With DFT (PBEsol), we obtain for the (0001) surface of beta-Sn<sub>3</sub>N<sub>4</sub> (slab thickness = 5.2 Å) (remark: doubtful: the cell's symmetry or starting geometry may have kept it from a lower structure) a CBM depth below vacuum of 5.63 eV.

With HSE06@PBE, we obtain for a sheet of ordered GeSe<sub>0.5</sub>S<sub>0.5</sub> (Pmc2<sub>1</sub>) (3L) (remark: doubtful) a CBM depth below vacuum of 3.23 eV.

With DFT (r2SCAN), we obtain for the (100) surface of monoclinic GaAlO<sub>3</sub> (slab thickness = 6.0 Å) a CBM depth below vacuum of 3.46 eV.

Calculations on the (100) surface of Pb2SnSe2Te (Imm2) (4.4 Å film) with hybrid DFT (HSE06) yield a CBM depth below vacuum of 3.29 eV.